DFT results

formula  space group  case  theory  remark  result
amorphous mixed oxide of indium, gallium and zinc in the atomic proportions 10:1:1  -  O atom (bonded to 3 In and 1 Zn at 1.99 to 2.29 Å), defect-free quenched configuration #6  r2SCAN with semicore states  such values missed their lab check; a learned potential made the glass  quadrupole coupling C_Q of ¹⁷O 2.06 MHz
EtOH adsorbed on AlN(10-10), with one OH on each top Al and one H on each top N  -  molecular adsorption, coverage 1.08 nm⁻²  r2SCAN+rVV10  not checked against measurements; the surface is metastable, as it has a lower form  adsorption energy (negative if bound) -0.74 eV
Zn-doped polar orthorhombic ZrO2 (Pca2₁) with Zn on 3.12% of cation sites and charge-compensating vacancies on 1.56% of O sites  -  0% biaxially strained (111) film, disorder represented by a single Zr31ZnO63 SQS, concerted polarization flip, polar and spacer layers exchanging roles  r²SCAN  not checked against measurements  switching barrier 37.5 meV per formula unit; energy of the reversed state relative to the start, with the dopants left in place 18.3 meV per formula unit; spontaneous polarization (half the charge switched along c) 47.3 μC/cm²
ferroelectric o-phase (Pca21) Hf0.5Zr0.5O2 (001) layer between two grounded Ti-terminated TiN (111) contacts  -  8 cation planes thick, ordered alloy, rock-salt TiN strained to fit the film, abrupt single-domain model, polarization counted from cubic fluorite, with 1/2 O removed and 1/2 F added for each outermost cation at its top interface, polarized away from the top interface  RPBE on r2SCAN+rVV10 geometries  not checked against measurements; the film became distorted at an interface  out-of-plane electric field in the film (negative if it opposes the polarization) -2.7 MV/cm
wurtzite GaN  -  complex formed by germanium at the gallium position and magnesium at the gallium position (GeGa–MgGa), charge 0, atom: Mg with 4 N at 2.02 to 2.07 Å, part of the defect  r2SCAN ΔSCF  such values missed their lab check, which had only other elements; the frozen core may make Mg's shifts 10 to 20% too large  core-level Mg 2p binding-energy shift (relative to Mg on Ga's site at charge -1) 0.51 eV; initial-state part of the Mg 2p shift (relative to Mg on Ga's site at charge -1) 0.50 eV; final-state (screening) part of the Mg 2p shift (relative to Mg on Ga's site at charge -1) 0.01 eV
beta-Si3N4 (0001) surface bearing 6.0 NH2 and 6.0 NH per nm²  -  etch step (*N)2SiF2 + HCl(g) → (*N)SiClF2 + *NH (HCl breaking the Si-N back bond; once the site has reacted with 1 HF; the site also has a dative bond to *NH2), A = 1.50 nm² per surface cell  HSE06-D3(BJ)//r2SCAN+rVV10  not checked against measurements  reaction energy (from the separated reactants to the product) 0.19 eV
amorphous mixed oxide of indium, gallium and zinc in the atomic proportions 5:1:6  -  O atom (bonded to 2 In and 2 Zn; 3.39 Å from the defect) at an O vacancy (charge 0; the missing O was bonded to 1 In and 2 Zn; nearest metals In at 1.3 Å, Zn at 1.7 Å, Zn at 2.7 Å, Zn at 2.8 Å and Zn at 3.2 Å)  LAK on r2SCAN geometries  such values missed their lab check; a learned potential made the glass; includes a lasting rearrangement of the glass  quadrupole coupling C_Q of ¹⁷O -2.68 MHz
amorphous mixed oxide of indium, gallium and zinc in the atomic proportions 4:1:1  -  O atom (bonded to 1 In and 2 Ga; 3.75 Å from the defect) at interstitial H (charge -1; as H on metal; nearest metals Ga at 1.6 Å, Zn at 1.8 Å, In at 2.5 Å, Zn at 2.7 Å and Ga at 3.1 Å)  r²SCAN  such values missed their lab check; a learned potential made the glass; usually not the lowest form at this charge; includes a lasting rearrangement of the glass  quadrupole coupling C_Q of ¹⁷O 5.86 MHz; field-gradient asymmetry η 0.61
freestanding (111)-oriented HfO2 thin film 10 cation layers thick, cut from the ferroelectric orthorhombic Pca2_1 phase  -  c as the polar axis, uptake of 4 H2O per surface plus transfer of 1 H⁺ from the positive to the negative surface, cell area 45 Å²  r2SCAN+rVV10  not checked against measurements  mean bond length of O bound to 3 cations (at the polarization's positive face) 2.12 Å; mean Bader charge of O bound to 3 cations (at the polarization's positive face) -1.31 e; mean bond length of O bound to 4 cations (at the polarization's positive face) 2.16 Å; mean Bader charge of O bound to 4 cations (at the polarization's positive face) -1.33 e; mean bond length of OH bound to 1 cation (at the polarization's positive face) 2.10 Å; mean Bader charge of OH bound to 1 cation (at the polarization's positive face) -0.68 e
zinc on the gallium site near the interface of Si3N4 on polar-face GaN  -  Si3N4/GaN interface 1, gallium-polar (0001) orientation of the GaN, 3.5 Å into the GaN  HSE06  one site in one model; this method missed its lab check  transition level above valence band of GaN (0/-1) 0.54 eV
the reactant complex of the gas-phase ligand exchange HfI4 + In(CH3)3 → Hf(CH3)I3 + In(CH3)2I  -  singlet  ωB97X-D3(BJ)  -  entropy at 298 K and 1 bar relative to the separated reactants -195.9 J/(mol K); Hf-In distance (additional bond between the two reactants) 2.91 Å; Hf-In Mayer bond order (additional bond between the two reactants) 0.17; Hf-C distance (additional bond between the two reactants) 2.67 Å; Hf-C Mayer bond order (additional bond between the two reactants) 0.37; total Hirshfeld charge on the first reactant's atoms -0.13 e
zinc-blende InP  F-43m  Cd on In's site next to P on In's site, charge -1  r²SCAN  such values missed their lab check, which had only other elements; one k-point can split like atoms by about 0.3 eV  initial-state In 3d binding-energy shift from the perfect crystal (one atom 4.7 Å from the defect's centre, the lower in value of 2 sorts there) -0.43 eV; initial-state In 3d binding-energy shift from the perfect crystal (one atom 4.7 Å from the defect's centre, the higher in value of 2 sorts there) -0.17 eV; initial-state P 2p binding-energy shift from the perfect crystal (one atom 4.8 Å from the defect's centre) -0.21 eV; initial-state P 2p binding-energy shift from the perfect crystal (one atom 5.0 Å from the defect's centre) -0.42 eV; initial-state In 3d binding-energy shift from the perfect crystal (one atom 5.2 Å from the defect's centre) -0.41 eV; initial-state P 2p binding-energy shift from the perfect crystal (one atom 5.3 Å from the defect's centre) -0.18 eV
Zr adatom on the Si-terminated C49 ZrSi2(110) surface  -  outermost atoms shifted to the lowest-energy configuration found without enlarging the as-cut cell  RPBE  the same calculation in r2SCAN missed its lab check on pure metals' adatoms; its lowest form is Si vacancy plus Zr on Si's site plus 2 × Si adatom; a lower path may exist; may include the magnetism of the slab's underside; this form of the face wouldn't be stable in equilibrium  migration barrier (along [001]) 1.26 eV; activation energy of diffusion, formation plus migration (along [001], stoichiometric crystal at 300 °C) 1.96 eV; saddle-point energy relative to the unreconstructed defect (along [001]) 0.24 eV; migration barrier (across [001]) 2.83 eV; activation energy of diffusion, formation plus migration (across [001], stoichiometric crystal at 300 °C) 3.52 eV; migration barrier counted from the lowest metastable state on its path (across [001]) 1.81 eV
single Pd atom adsorbed on monolayer 1T-PtSe2  -  -  r2SCAN+rVV10  this method missed its lab check on metal adatoms  adsorption energy from the free atom (negative if bound) -2.713 eV
adsorbate-free Pt(111) surface  -  ordered monolayer of the amine C4H11N (R-NH2 → RNH2*, R = butyl), packing density 3.75 molecules/nm², 1 per supercell  rev-vdW-DF2  this kind of calculation missed its lab check; such changes were mostly too negative  change in work function on coating -3.16 eV
reaction Zr(N(CH3)2)3* → Zr(N(CH3)2)2* + N(CH3)2* on Al-terminated D023-ZrAl3(110)  -  -  optB88-vdW//rev-vdW-DF2  this method puts whole depositions too far uphill  reaction energy (each species adsorbed separately) -0.48 eV